r2SCAN gives Co₂AlGe₂ (cobalt aluminum germanide) (P-3m1, no. 164) an electronic density of states near the Fermi level (within about 0.2 eV) of 0.375 states/eV per atom.
r2SCAN predicts that Fe₃Ag₃O₄ (iron silver oxide) (R-3m, no. 166) (lattice fixed to that of Ag₃Au₃O₄) has an electronic density of states near the Fermi level (within about 0.2 eV) of 0.272 states/eV per atom, a spin polarization near the Fermi level of -99.95 % and a largest atomic spin magnetic moment of 3.166 μB.
SevenNet-0+D3(BJ) (machine-learned potential) gives gallium niobate (C2/m, no. 12) a formation enthalpy of -2.30 eV atom⁻¹.
r²SCAN+SOC predicts that BaCaAg₂Zn₂ intermetallic (P-3m1, no. 164) has a formation enthalpy of -0.27 eV atom⁻¹.
PBEsol predicts that In₄NSbAs₂ (Pmm2, no. 25) has a formation enthalpy of 0.00 eV atom⁻¹.
PBEsol0 gives LiRhTe₂ (lithium rhodium telluride) (R-3m, no. 166) a cell volume per atom of 22.2 Å^3/atom.
PBEsol+U gives AgIn₄AlSe₈ (silver indium aluminum selenide) (P-42m, no. 111) an average electron effective mass of 0.11 m₀.
PBEsol+DMFT predicts that ordered W₀.₅Mo₀.₅Ni (Pm, no. 6) has a largest paramagnetic-state d-shell local moment at long times of 0.097 μB, a maximum equal-time d-shell moment of 1.748 μB and a ratio of the quasiparticle effective mass to the band mass of 1.255.
PET-OMAD-S (machine-learned potential) predicts that Al4P2BiSb (P-4m2) has a cell volume per atom of 24.9 Å^3/atom.
SevenNet-l3i5 (machine-learned potential) predicts that Ag₂PSe₄ (I-42m, no. 121) (remark: doubtful: it relaxed to a cell whose proportions differ from the given one's by over 8%) has a cell volume per atom of 28.9 Å^3/atom.
HSE06 gives Y₂AgAuS₄ (yttrium silver gold sulfide) (Pm, no. 6) a cell volume per atom of 23.6 Å^3/atom.
rVV10 gives Zr2PbGeS6Se2 (Cm) (+1% biaxial strain in the (100) plane, other dimensions held) a lowest q = 0 optical phonon frequency ν_opt (minus sign if imaginary) of 24.46 cm^-1.
PBEsol gives ordered TiTe₀.₇₅Se₀.₂₅ (C2, no. 5) a B0 of 108 GPa.
r²SCAN+D3(BJ)-ATM gives barium zincate (Cmcm, no. 63) ((010) biaxial strain, ε = +2%) a lowest q = 0 optical phonon frequency ν_opt (minus sign if imaginary) of 78.07 cm^-1, a mean electronic dielectric constant ε∞ of 4.124 and a directionally averaged long-wavelength refractive index of 2.031.
PBEsol gives NiMnCr₄Se₈ (nickel manganese chromium selenide) (F-43m, no. 216) (remark: doubtful) a formation enthalpy of -0.43 eV atom⁻¹.
r²SCAN+D3(BJ) predicts that GeSnS₃Te (P3m1, no. 156) (remark: without LO-TO splitting) has a top zone-centre optical mode of 353 cm^-1.